compound & symmetry & functional & result \\
\hline
hexagonal Fe₂Ta & #194 & vdW-DF-cx & site-resolved spin magnetic moment of Ta 0.08 μB; site-resolved spin magnetic moment of Fe 0.93 μB \\
hexagonal Mn₂Ta & #194 & r²SCAN+D4 & site-resolved spin magnetic moment of Ta 0.01 μB; site-resolved spin magnetic moment of Mn 2.71 μB \\
V₂Ta Laves phase & #227 & vdW-DF-cx & site-resolved spin magnetic moment of Ta 0.00 μB; site-resolved spin magnetic moment of V 0.00 μB \\